Formula & Space group & Method & V/N [Å^3/atom] \\
\hline
Ag$_4$Au$_4$Sn & Imm2 & HSE12s & 18.2 \\